Computed values

According to r2SCAN+rVV10 with HSE06 band edges, Br on S's site in 2H-WS2 [P63/mmc] (remark: this method missed its lab check) has a (0/1+) level relative to the valence band maximum of 1.15 eV and a (0/1+) level's depth below the conduction band minimum of 0.43 eV.

At the ωB97X-D3(BJ) level, the formation of RhH(NH2)Cl3 from RhCl3 and NH3 by gas-phase oxidative addition shows a R_N–H (reacting bond in reactant 2) of 1.01 Å, a Mayer bond order of the second reactant's reacting nitrogen–hydrogen bond of 1.00 and a Hirshfeld charge on N in the second reactant of -0.33 e.

At the LAK on r2SCAN geometries level, the metal atom (of those within 4 Å) whose 1s level changes most at interstitial H (charge +1) in amorphous gallium zinc oxide with an atomic Ga:Zn ratio of 5:1 (remark: such values missed their lab check; a learned potential made the glass; some sites include a lasting rearrangement of the glass) shows an absolute ⁶⁷Zn C_Q (mean of 4 sites where that metal is Zn) of 30.9 MHz, a minimum magnitude of the ⁶⁷Zn quadrupolar coupling constant C_Q over 4 sites where that atom is Zn of 13.8 MHz, a greatest magnitude of C_Q = e²qQ/h for ⁶⁷Zn among 4 sites where the species is Zn of 46.7 MHz, a 1σ width of the distribution of zinc-67 quadrupolar coupling (C_Q) magnitudes over 4 Zn sites of 17.0 MHz, a mean abs(C_Q) of ⁷¹Ga for 4 sites with Ga as that atom of 16.1 MHz and a smallest magnitude of the ⁷¹Ga quadrupole coupling constant C_Q over 4 sites where the metal is Ga of 10.2 MHz.

According to ωB97M-V, the gas-phase reaction In(iPr-fmd)3 + H2O → In(OH)(iPr-fmd)2 + HiPr-fmd (iPr-fmd: N,N'-diisopropylformamidinato) has a magnitude of the imaginary frequency at the transition state of 232 cm-1, a transition-state O-H bond length (bond being broken) of 1.114 Å, a transition-state In-N bond length (bond being broken) of 3.362 Å, a d(N-H) of the forming bond in the transition state of 1.386 Å and a d(In-O) of the forming bond in the transition state of 2.222 Å.